Simulation summary

Compound & Symmetry & Functional & Result \\
\hline
Pd5Sn2 & Cccm, No. 66 & r2SCAN & intensity reflection coefficient at 450 nm 54 %; intensity reflection coefficient at 550 nm 56 %; intensity reflection coefficient at 633 nm 61 %; intensity reflection coefficient at 650 nm 61 % \\
Br5PuSc & P2_1/m, No. 11 & r2SCAN+rVV10 & average QTAIM atomic volume of Sc 11.5 Å³; average QTAIM atomic volume of Pu 21.8 Å³; average QTAIM atomic volume of Br 32.6 Å³ \\
INb2Te6 & P2_1/c, No. 14 & r2SCAN+rVV10 & effective electron mass in the b direction 0.88 m_e; conduction-band effective mass at 3° from [10−1] 0.99 m_e; effective mass of electrons in the [101] direction 1.5 m_e \\
AlFe & P4/mmm, No. 123 & r2SCAN & absorption cross section per particle volume (C_abs/V) for a small sphere immersed in water, 400 to 700 nm 17 μm²/μm³; absorption cross section per particle volume (C_abs/V) for a small sphere immersed in water, 700 to 1350 nm 6.8 μm²/μm³ \\
BaBr6CeLi & P-31c, No. 163 & r2SCAN+U & Ce local moment 1.01 μ_B \\
F4LiPu & I4_1/a, No. 88 & r2SCAN+U & energy above the hull (EAH) 47 meV/atom; D_calc 6.84 g/cm³ \\
SrI2·2H2O & C2/c, No. 15 & r2SCAN & effective mass of electrons 0.30 m_e \\
Nb2Te6Zr & C2/m, No. 12 & HSE06 & maximum magnitude of the atomic-sphere moment μ(Nb) 0.48 μ_B \\
RuSbAs & P21/c & r2SCAN & electron effective mass along [001] 0.55 m_e; effective mass of electrons normal to the (100) plane 0.62 m_e; effective electron mass in the b direction 2.1 m_e \\
Ag2K2S4Zr & C222, No. 21 & r2SCAN+rVV10 & energy above the hull (EAH) 49 meV/atom; cohesive energy per atom 4.10 eV/atom; D_calc 3.67 g/cm³ \\
Rb2AsO3F & Pnma & r2SCAN & r2SCAN band gap before spin-orbit correction 4.41 eV \\
Al2LiO6Sb & R3, No. 146 & r2SCAN & first-neighbor distance r(Al–O) 1.85 Å; first-neighbor distance r(Sb–O) 1.96 Å; first-neighbor distance r(Li–O) 2.01 Å \\
AlAsRu2 & P4/mmm, No. 123 & r2SCAN & volume 13.5 Å^3/atom \\
beta-FeMoO4 & - & r2SCAN+U & mean net atomic charge of Fe from Bader analysis 1.58 e; mean net atomic charge of Mo from Bader analysis 2.78 e; mean net atomic charge of O from Bader analysis -1.09 e \\
CSc2Se & P6_3/mmc, No. 194 & r2SCAN & C11 238 GPa; C12 68.3 GPa; C13 60.6 GPa; C33 256 GPa; C44 89.3 GPa \\
Ca2CrRuO6 & C2/m & HSE06 & calculated E_g 1.85 eV \\